Simulation summary

r2SCAN+rVV10 gives the (010) face of monoclinic CoPt₂Ni₃ intermetallic (Cm, no. 8) (7.9 Å film) a WF of 4.7 eV.

optPBE-vdW gives the (100) orthorhombic lanthanum platinum germanide LaPt₂Ge surface (Pnma, no. 62) (11.4 Å film) a WF of 4.8 eV.

rVV10 predicts that the (100) tetragonal uranium rhodium germanide URh₂Ge₂ surface (P4/nmm, no. 129) (4.1 Å film) (remark: not the ground state) has a WF of 3.8 eV.

r2SCAN+SOC gives the (110) face of tetragonal RhPt₅ intermetallic (P4/mmm, no. 123) (3.9 Å film) a WF of 5.7 eV.

rev-vdW-DF2 predicts that the (001) face of tetragonal LaPd₄Sn₂ intermetallic (P4₂/mnm, no. 136) (10.6 Å film) has a WF of 4.1 eV.

HSE06 gives the (110) face of monoclinic Pt₅Cu intermetallic (C2/m, no. 12) (8.0 Å film) a WF of 5.2 eV.

rMS-RPBEl predicts that the (112̄0) trigonal Ti₂NbSiC₄ surface (P3m1, no. 156) (8.1 Å film) has a WF of 3.2 eV.

PBEsol gives the (010) surface of Mo3CoNi2Si3 (Imm2) (4.0 Å film) a WF of 4.8 eV.

N12 gives the (001) surface of HfFeGe (P4/nmm) (12.4 Å film) a WF of 3.1 eV.

PBEsol predicts that the (100) surface of AlBAs2 (P-4m2) (9.1 Å film) has a WF of 4.7 eV.

PBEsol gives a (110)-cut slab of gadolinium platinum silicide GdPtSi (about 7 Å thick, with Ni for the outermost Pt) a WF of 3.7 eV.

PBEsol gives the (001) orthorhombic barium palladium boride BaPd₄B surface (Pnma, no. 62) (6.0 Å film) a WF of 3.0 eV.

PBEsol gives a (101) film of Mg3RhAg2 (about 9 Å thick (on the ordered crystal's own axes)) a WF of 3.8 eV.

HSE03 gives the (100) orthorhombic PtGeTe surface (Pca2₁, no. 29) (12.5 Å film) a WF of 4.8 eV.

r2SCAN gives the (100) monoclinic calcium aluminum fluoride Ca₂AlF₈ surface (C2/m, no. 12) (13.1 Å film) a WF of 7.8 eV.

PBEsol gives the (100) tetragonal scandium platinum silicide ScPt₂Si₂ surface (P4/nmm, no. 129) (9.7 Å film) a WF of 4.5 eV.

PBEsol gives the (001) orthorhombic niobium nickel arsenide NbNiAs surface (Pnma, no. 62) (10.8 Å film) a WF of 4.1 eV.

PBEsol gives the (101̄0) face of rhombohedral Pd₂NiAu intermetallic (R3̄m, no. 166) (4.8 Å film) a WF of 5.2 eV.

PBEsol predicts that the (110) tetragonal titanium tungsten chromium nitride TiW₂CrN₂ surface (P4mm, no. 99) (4.2 Å film) has a WF of 4.1 eV.

r2SCAN gives the (010) face of orthorhombic Hf₆VZn₅ intermetallic (Cmmm, no. 65) (13.9 Å film) (remark: doubtful) a WF of 4.2 eV.

r2SCAN+D3(BJ) predicts that the (100) face of tetragonal Sr₂Cu intermetallic (I4/mmm, no. 139) (9.5 Å film) has a WF of 3.0 eV.

r2SCAN gives the (10-10) surface of LuAuIn (P-62m) (6.7 Å film) a WF of 3.8 eV.

r2SCAN+rVV10 gives a 2D form of hexagonal nickel gallium telluride Ni₃GaTe₂ (P6₃/mmc, no. 194) (1 layer) a WF of 4.4 eV.

Experimentally, ReO3 (Pm-3m) has a work function of 6.75 eV (polycrystalline thin film). HSE06 predicts that the (101̄0) hexagonal rhenium oxide ReO₃ surface (P6/mmm, no. 191) (6.2 Å film) has a WF of 6.7 eV.